Calculated properties

According to DFT-HSE06, Sc on Hf's site next to Sc on Hf's site in HfZrO4 [Pc] (polar orthorhombic phase, Hf and Zr in alternate (001) planes, charge -1, spin 1/2, about C1 symmetry, nucleus: O with 1 Sc at 2.06 Å, 1 Zr at 2.11 Å and 1 Hf at 2.16 Å, 2.63 Å from the atom with the most spin) (remark: this charge is never the stable one) has a net p-electron spin within the atom's projector augmented-wave sphere of 0.062 electrons.
According to DFT-HSE06, the point defect Se_O in baddeleyite (ZrO2) (charge +1, spin 1/2, on the O site with 3 Zr at a mean 2.09 Å, about C1 symmetry, nucleus: O with 3 Zr at 2.09 to 2.18 Å, 3.04 Å from the atom with the most spin) (remark: this charge is never the stable one) has a net p-electron spin within the atom's projector augmented-wave sphere of 0.018 electrons.